Calculated properties

Calculations on tetragonal intermetallic MnCo2Sn in P4/mmm, No. 123 with MACE-MPA-0 (machine-learned potential) yield a shear modulus (Hill average) of 81.91 GPa, a Young's modulus (Hill average) of 213.2 GPa, an elastic constant C11 of 294.7 GPa, an elastic constant C12 of 81.27 GPa, an elastic constant C13 of 154.9 GPa and an elastic constant C33 of 243.7 GPa. With PET-OMat-S (machine-learned potential), we obtain for Fe3CoB4 in Cm a shear modulus (Hill average) of 129.1 GPa, a Young's modulus (Hill average) of 331.2 GPa, a highest zone-centre vibration of the computed cell of 715.5 cm⁻¹, a Poisson's ratio (Hill average) of 0.282, a longitudinal speed of sound in a polycrystal of 7.761 km/s and a transverse speed of sound in a polycrystal of 4.273 km/s. Calculations on rhombohedral intermetallic Co2NiAl5 in R-3m, No. 166 with MACE-MPA-0 (machine-learned potential) yield a shear modulus (Hill average) of 47.61 GPa, a Young's modulus (Hill average) of 126.7 GPa, an elastic constant C11 of 207.0 GPa, an elastic constant C12 of 111.2 GPa, an elastic constant C13 of 74.98 GPa and an elastic constant C33 of 194.4 GPa. Calculations on Co6Ni7Cu in P3m1 with PET-OMat-S (machine-learned potential) yield a shear modulus (Hill average) of 86.59 GPa, a Young's modulus (Hill average) of 224.1 GPa, an elastic constant C11 of 315.8 GPa, an elastic constant C12 of 131.7 GPa, an elastic constant C13 of 98.29 GPa and an elastic constant C33 of 345.2 GPa. With MACE-MPA-0 (machine-learned potential), we obtain for SnS2 in Fd-3m a shear modulus (Hill average) of 26.40 GPa, a Young's modulus (Hill average) of 65.38 GPa, an elastic constant C11 of 65.88 GPa, an elastic constant C12 of 29.48 GPa, an elastic constant C44 of 33.88 GPa and a Poisson's ratio (Hill average) of 0.238. With DFT-PBEsol, we obtain for orthorhombic AgGa2AsSe2 in F222, No. 22 a shear modulus (Hill average) of 23.65 GPa, a Young's modulus (Hill average) of 62.99 GPa, a Poisson's ratio (Hill average) of 0.332, a longitudinal speed of sound in a polycrystal of 4.106 km/s, a transverse speed of sound in a polycrystal of 2.060 km/s and an elastic Debye temperature of 239.0 K. With Stillinger-Weber (force field), we obtain for orthorhombic Hg6Zn5CdSe4Te8 in Fmm2, No. 42 a shear modulus (Hill average) of 17.76 GPa, a Young's modulus (Hill average) of 47.63 GPa, a highest zone-centre vibration of the computed cell of 304.9 cm⁻¹, an energy of mixing from Hg3Zn3Se2Te4 and Hg3Cd3Se2Te4 in the Pmm2 structure of 7.383 meV/atom, a Poisson's ratio (Hill average) of 0.341 and a longitudinal speed of sound in a polycrystal of 3.234 km/s. Calculations on triclinic MoWP2O8F2 in P-1, No. 2 with PET-OMat-S (machine-learned potential) yield a shear modulus (Hill average) of 20.24 GPa, a Young's modulus (Hill average) of 54.00 GPa, a highest zone-centre vibration of the computed cell of 1121 cm⁻¹, an energy of mixing from WPO4F and MoPO4F in the C2/c structure of -2.405 meV/atom, a Poisson's ratio (Hill average) of 0.334 and a longitudinal speed of sound in a polycrystal of 4.369 km/s. Calculations on orthorhombic In4Al2B2Sb7As in Imm2, No. 44 with MACE-MPA-0 (machine-learned potential) yield a shear modulus (Hill average) of 15.96 GPa, a Young's modulus (Hill average) of 43.10 GPa, a highest zone-centre vibration of the computed cell of 403.8 cm⁻¹, an energy of mixing from In2AlBAs4 and In2AlBSb4 in the Amm2 structure of 36.00 meV/atom, a Poisson's ratio (Hill average) of 0.350 and a Vickers hardness (empirical estimate) of 2.409 GPa. With PET-OMat-S (machine-learned potential), we obtain for Rb3KNa2Li2Te4 in Fmm2 a shear modulus (Hill average) of 8.67 GPa, a Young's modulus (Hill average) of 22.23 GPa, a highest zone-centre vibration of the computed cell of 250.7 cm⁻¹, an energy of mixing from K2NaLiTe2 and Rb2NaLiTe2 in the P-4m2 structure of 1.932 meV/atom, a Poisson's ratio (Hill average) of 0.281 and a longitudinal speed of sound in a polycrystal of 2.898 km/s. With DFT-r2SCAN, we obtain for MgBeSi2As4 in I-4 a shear modulus (Hill average) of 43.73 GPa, a Young's modulus (Hill average) of 109.6 GPa, an elastic constant C11 of 115.2 GPa, an elastic constant C12 of 50.78 GPa, an elastic constant C13 of 55.05 GPa and an elastic constant C33 of 115.0 GPa. With MACE-MPA-0 (machine-learned potential), we obtain for Sr2Bi2O2S3 in C2/m a shear modulus (Hill average) of 15.24 GPa, a Young's modulus (Hill average) of 40.04 GPa, a Poisson's ratio (Hill average) of 0.314, a longitudinal speed of sound in a polycrystal of 3.159 km/s, a transverse speed of sound in a polycrystal of 1.645 km/s and an elastic Debye temperature of 190.9 K. Calculations on InGaGe2Te6 in P312 with r2SCAN+D3(BJ) yield a shear modulus (Hill average) of 14.90 GPa, a Young's modulus (Hill average) of 37.76 GPa, an energy of mixing from InGeTe3 and GaGeTe3 in the P-31m structure of 2.114 meV/atom and a Poisson's ratio (Hill average) of 0.268. Calculations on Co7Pd4Ni3 in P3m1 with EAM (force field) yield a shear modulus (Hill average) of 56.67 GPa, a Young's modulus (Hill average) of 152.6 GPa, an elastic constant C11 of 248.4 GPa, an elastic constant C12 of 144.1 GPa, an elastic constant C13 of 108.1 GPa and an elastic constant C33 of 274.5 GPa. With PET-OMAD-S (machine-learned potential), we obtain for monoclinic Ag4SnSiS2Te4 in Cm, No. 8 a shear modulus (Hill average) of 11.39 GPa, a Young's modulus (Hill average) of 31.45 GPa, a highest zone-centre vibration of the computed cell of 419.3 cm⁻¹, an energy of mixing from Ag2SnSTe2 and Ag2SiSTe2 in the Cmc21 structure of -4.429 meV/atom, a Poisson's ratio (Hill average) of 0.380 and a longitudinal speed of sound in a polycrystal of 3.182 km/s. With SevenNet-l3i5 (machine-learned potential), we obtain for orthorhombic Co2HfSiGe in Cmcm, No. 63 a shear modulus (Hill average) of 46.58 GPa, a Young's modulus (Hill average) of 128.6 GPa, a highest zone-centre vibration of the computed cell of 412.1 cm⁻¹, an energy of mixing from Co2HfSi2 and Co2HfGe2 in the I4/mmm structure of -15.06 meV/atom, a Poisson's ratio (Hill average) of 0.380 and a longitudinal speed of sound in a polycrystal of 5.044 km/s.